| crystal | symmetry | method | refractive index at 589 nm (across c) | refractive index at 589 nm (along c) |
|---|---|---|---|---|
| Rb2NaSc3F12 | R-3m | r2SCAN shifted to the HSE06 gap | 1.40 | 1.44 |